DFT results

1. LiScO2 (lithium scandate) (space group R-3m): HSE computed energy gap 5.34 eV